First-principles data

We ran r2SCAN+rVV10 on Ti/Ir(100), single adatom at a close-packed step (remark: this method missed its lab check on metal adatoms) and found that its adsorption energy at the step foot, relative to the free atom (negative = bound) is -7.731 eV.

We ran PBEsol on a single Pt adatom at an A step (with a square microfacet) of Mg(0001) (remark: the same calculation in r2SCAN+rVV10 missed its lab check on metal adatoms; the adatom is metastable, as it's lower once it enters or rearranges the surface) and found that its adsorption energy at the step foot, relative to the free atom (negative = bound) is -7.258 eV.

When one Ta adatom at the triangular-microfaceted B step of the Al(111) surface is calculated with r2SCAN+rVV10 (remark: this method missed its lab check on metal adatoms; the adatom is metastable, as it's lower once it enters or rearranges the surface; the adatom is partly embedded, or the surface buckles under it), the adsorption energy at the step foot, relative to the free atom (negative = bound) is -6.041 eV.

We ran PBEsol on a single Pt adatom at an A step (with a square microfacet) of Ru(0001) (remark: the same calculation in r2SCAN+rVV10 missed its lab check on metal adatoms) and found that its adsorption energy at the step foot, relative to the free atom (negative = bound) is -7.005 eV.

We ran RPBE on a single Pd adatom at an A step (with a square microfacet) of Os(0001) (remark: the same calculation in r2SCAN+rVV10 missed its lab check on metal adatoms) and found that its adsorption energy at the step foot, relative to the free atom (negative = bound) is -4.127 eV.

We ran r2SCAN+rVV10 on In/W(110), single adatom at a close-packed step (remark: this method missed its lab check on metal adatoms; the slab's magnetism may be an artefact) and found that its adsorption energy at the step foot, relative to the free atom (negative = bound) is -4.060 eV.